First-principles data

* Cd2Zn2Hg2S3Se3 (#8): DFT (LDA) (remark: doubtful: the gap is so narrow that the bands may be inverted) directional harmonic mean hole mass ⟨1/m_h*⟩⁻¹ 0.079 m_0
* Sr2Ga3 (#63): DFT-PBEsol V/N 27.1 Å^3/atom
* W2SnS4Se2 (#1), Cl on the S site (Cl(S)) (site 4 of 4), 1 of 16 replaced: rVV10 calculated energy gap between occupied and unoccupied states 0.000 eV
* RuNi5 (#59), (010) face, d_slab = 15.0 Å: hybrid DFT (HSE06) electron work function 4.43 eV